DFT results

cyclo[CH(O)CHCHCHCHCH]_ads → cyclo[CCHCH(O)CHCHCH]_ads + H_ads at the ruthenium (10-15) surface | RPBE//rev-vdW-DF2 (remark: not checked against measurements) | reaction energy with each species adsorbed separately 0.28 eV
reaction dmap* + HI* → Hdmap* + I* on Ni(111), Hdmap: 1-dimethylamino-2-propanol, dmap: 1-dimethylamino-2-propoxide | r2SCAN+rVV10//rev-vdW-DF2 (remark: not checked against measurements) | reaction energy with each species adsorbed separately -1.02 eV
reaction IrO(chd)* → Ir(chd)* + O* on Ir(211), chd: 1,3-cyclohexadiene | RPBE//rev-vdW-DF2 (remark: this method puts whole depositions too far uphill) | reaction energy with each species adsorbed separately -1.06 eV
Al(CH3)ClF_ads → Al(CH3)F_ads + Cl_ads on aluminum-terminated Al3Ti(110) | rev-vdW-DF2 (remark: this method puts whole depositions too far uphill) | reaction energy with each species adsorbed separately 0.25 eV
CH3C(CH3)NH_ads → CH3C(CH3)N_ads + H_ads on silicon-terminated Mo3Si(110) | rev-vdW-DF2 (remark: not checked against measurements) | reaction energy with each species adsorbed separately 0.02 eV
CH3C(O)CHC(CH2)O ligand transfer from adsorbed Cu(CH3C(O)CHC(CH2)O)(acac) to the Cu(111) surface leaving adsorbed Cu(acac), acac: acetylacetonate | optB88-vdW//rev-vdW-DF2 (remark: this method puts whole depositions too far uphill) | reaction energy with each species adsorbed separately 0.31 eV
the reaction Al(iPr-amd)(C2H5)2* → Al(C2H5)2* + iPr-amd* on Al-terminated θ-CuAl2(001), iPr-amd: N,N'-diisopropylacetamidinate | rev-vdW-DF2 (remark: this method puts whole depositions too far uphill) | reaction energy with each species adsorbed separately -0.27 eV
the reaction CH3CHCHC* → CH2CHCHC* + H* on N/Ti-terminated TiN(100) | rev-vdW-DF2 (remark: not checked against measurements) | reaction energy with each species adsorbed separately 0.66 eV
NH3* + Cl* → NH2* + HCl* on Rh(111) | RPBE//rev-vdW-DF2 (remark: not checked against measurements) | reaction energy with each species adsorbed separately 1.58 eV
reaction Ti(N(CH3)2)3(Cp)* + H* → Ti(N(CH3)2)2(Cp)* + HN(CH3)2* on Al-terminated γ-TiAl(110) | optB88-vdW//rev-vdW-DF2 (remark: this method puts whole depositions too far uphill) | reaction energy with each species adsorbed separately -1.10 eV
α-cristobalite SiO2(101) with a surface Si-H density of 4.9 nm⁻², reaction Si-H* + aniline → Si-NHPh* + H2, 1.63 nm² cell | rev-vdW-DF2//r2SCAN+rVV10 (remark: not checked against measurements) | ΔE_rxn (separated reactants → adsorbed products) -0.73 eV | E(separated products) − E(separated reactants) -0.67 eV | desorption energy E_des of the gas-phase product 0.06 eV
amorphous HfO2 with 6.7 OH per nm², reaction Si(nPr)(OMe)3 → Si(nPr)(OMe)2* + OMe* (with further changes of bonds; Si(nPr)(OMe)3 = trimethoxy(propyl)silane), 1.19 nm² cell | r2SCAN+rVV10 (remark: not checked against measurements; one patch of a glass that a learned potential made; other bonds change too) | ΔE_rxn (separated reactants → adsorbed products) -1.93 eV
amorphous Ta2O5 with 4.7 OH per nm², reaction [C6H5N]H* + Ru(EtCp)2 → [C6H5N]Ru(EtCp)* + EtCpH (Ru(EtCp)2 = bis(ethylcyclopentadienyl)ruthenium) at a full inhibitor layer of aniline (bound by aniline + OH* → C6H6N* + H2O; 3.9 per nm²), 1.27 nm² cell | rev-vdW-DF2//r2SCAN+rVV10 (remark: not checked against measurements; one patch of a glass that a learned potential made; the separated products may be too high; the slab has a lower form) | E(separated products) − E(separated reactants) 2.22 eV
*COOH → *CO2 + *H on the Al/Co-terminated CoAl(110) facet | rev-vdW-DF2 (remark: not checked against measurements) | reaction energy with each species adsorbed separately -0.52 eV
bimolecular surface step from Al(CH3CH(CH2)CH3)2* + RuCl4* to Al(CH3CH(CH2)CH3)2Cl* + RuCl3* on RuAl(100) terminated by Al atoms | RPBE//rev-vdW-DF2 (remark: this method puts whole depositions too far uphill; a bond is so stretched that an adsorbate may be little more than its pieces) | reaction energy with each species adsorbed separately -0.74 eV
the reaction SiClI2* → SiClI* + I* on Si-terminated C49-TiSi2(021) (axes a < c < b) | optB88-vdW//rev-vdW-DF2 (remark: not checked against measurements; the surface itself rearranges; an adsorbate has partly split) | reaction energy with each species adsorbed separately -0.61 eV
amorphous Al2O3 with 7.2 OH per nm², reaction O-H* + MoCp2H2 → O-MoH(C5H5)2* + H2 (MoCp2H2 = bis(cyclopentadienyl)dihydridomolybdenum), 1.11 nm² cell | ωB97M-V//r2SCAN+rVV10 (remark: not checked against measurements; one patch of a glass that a learned potential made; the slab has a lower form) | E(separated products) − E(separated reactants) 0.04 eV
the reaction RhCl(CO)2* + Si* → Rh(CO)2* + SiCl* on Si-terminated MnP-type RhSi(011) (axes b < a < c) | RPBE//rev-vdW-DF2 (remark: this method puts whole depositions too far uphill) | reaction energy with each species adsorbed separately -0.67 eV
the reaction CH3CO* → CH2CO* + H* on Mo(110) | optB88-vdW//rev-vdW-DF2 (remark: not checked against measurements) | reaction energy with each species adsorbed separately -0.20 eV
AlH(N(CH3)2)* → Al(N(CH3)2)* + H* on the Al/Rh-terminated RhAl(110) surface | RPBE//rev-vdW-DF2 (remark: this method puts whole depositions too far uphill) | reaction energy with each species adsorbed separately -0.09 eV
C2H4_ads → CH2CH_ads + H_ads on silicon-terminated CoSi2(111) | rev-vdW-DF2 (remark: not checked against measurements) | reaction energy with each species adsorbed separately -0.22 eV
disordered RuO2 layer on Ru(0001), with 3.8 OH per nm² (a model of ruthenium's native oxide), reaction HfCl4 → HfCl3* + Cl*, 1.57 nm² cell | r2SCAN+rVV10 (remark: not checked against measurements; a structure isn't fully relaxed; one patch of a glass that a learned potential made) | ΔE_rxn (separated reactants → adsorbed products) -2.77 eV
W(110) with 3.5 Br per nm² on its terrace, etch step *WBr2 + *Br → WBr3(g) (the W is an adatom, and takes Br from the terrace), 1.13 nm² cell | rev-vdW-DF2//r2SCAN+rVV10 (remark: not checked against measurements; the open-shell product is less sure) | E_rxn to the isolated products 6.83 eV | desorption energy of the product molecule 5.98 eV
SiBCN (amorphous, 8 at% H, model formula Si28B24N54C8H10), reaction Si-C + H2 → Si-H + H-C of one molecule with one Si-C bond, at one 1.96 Å bond picked as typical, with the attacked Si bonded to 3 N and 1 C, and the leaving C to 1 B and 3 Si at angles of 80°, 108° and 134° to the bond | PBE0-D3(BJ) on r2SCAN+rVV10 geometries (remark: the same calculation in r2SCAN+rVV10 missed its lab check on reaction energies; the glass is a bond-switching model; other bonds change too; this glass's gap and easiest reactions may be those of defects) | energy change on reaction, starting from the free gas and the gas-free glass (negative when favoured) 0.31 eV